Calculated properties

With hybrid DFT (HSE06), we obtain for RbCo(SO4)2 (C2/m) a calculated minimum direct band gap of 2.52 eV. With hybrid DFT (HSE06), we obtain for Ba3Sn2VO9 (C2/m) a calculated minimum direct band gap of 2.90 eV and a calculated E$_g$ (with SOC) of 2.87 eV. With hybrid DFT (HSE06), we obtain for orthorhombic KAuUTe$_3$ (Cmcm, orthorhombic) a calculated minimum direct band gap of 1.46 eV. With r2SCAN+rVV10, we obtain for monoclinic IrBr$_2$Cl$_6$ (C2/c, monoclinic) a calculated minimum direct band gap of 0.19 eV. With hybrid DFT (HSE06), we obtain for orthorhombic K$_2$SbCl$_3$F$_2$ (P2$_1$2$_1$2$_1$, orthorhombic) a calculated minimum direct band gap of 5.23 eV, a calculated E$_g$ (with SOC) of 5.08 eV and a calculated min. direct gap (incl. SOC) of 5.10 eV. In the lab, K2SbCl3F2 (phase not stated) shows an optical gap of 4.01 eV. With hybrid DFT (HSE06), we obtain for orthorhombic AgGaTeS (I2$_1$2$_1$2$_1$, orthorhombic) a calculated minimum direct band gap of 1.62 eV, a calculated E$_g$ (with SOC) of 1.51 eV and a calculated min. direct gap (incl. SOC) of 1.51 eV. With hybrid DFT (HSE06), we obtain for monoclinic Tb$_5$Mn$_2$O$_{12}$ (C2/m, monoclinic) (remark: 4f levels left out) a calculated minimum direct band gap of 0.21 eV. Calculations on quadruple perovskite CaCu3Mn4O12 (Im-3) with hybrid DFT (HSE06) yield a calculated minimum direct band gap of 2.08 eV. Calculations on rhombohedral Ce$_6$AmO$_{12}$ (R$\bar{3}$, rhombohedral) with hybrid DFT (HSE06) yield a calculated minimum direct band gap of 0.17 eV. With hybrid DFT (HSE06), we obtain for orthorhombic NaAuUSe$_3$ (Cmcm, orthorhombic) a calculated minimum direct band gap of 1.89 eV. Calculations on rhombohedral CeHO (R$\bar{3}$m, rhombohedral) with hybrid DFT (HSE06) yield a calculated minimum direct band gap of 2.52 eV. Calculations on LiSbP4O12 (C2/c) with DFT (r2SCAN) yield a calculated minimum direct band gap of 5.37 eV and a calculated E$_g$ (with SOC) of 5.15 eV. Calculations on tetragonal MgIrTaO$_6$ (P4$_2$nm, tetragonal) with hybrid DFT (HSE06) yield a calculated minimum direct band gap of 1.65 eV. Calculations on monoclinic SrCeI$_4$ (C2/c, monoclinic) with hybrid DFT (HSE06) yield a calculated minimum direct band gap of 0.92 eV. With hybrid DFT (HSE06), we obtain for LuBiO4 (P2/c) a calculated minimum direct band gap of 2.06 eV, a calculated E$_g$ (with SOC) of 2.05 eV and a calculated min. direct gap (incl. SOC) of 2.10 eV. With hybrid DFT (HSE06), we obtain for monoclinic Sr$_3$ZnRu$_2$O$_9$ (P2$_1$/c, monoclinic) a calculated minimum direct band gap of 2.62 eV.